Simulation summary

With LDA + Kubo-Greenwood on PBEsol geometries, we obtain for Cu randomly substituted for Ta in cubic Ta [Im3̄m] (3.0 defects per 100 lattice sites, static lattice, directionally averaged) a ρ_res of 13.7 uOhm cm and a concentration-normalised residual resistivity of the defects of 4.6 μΩ cm per % of sites.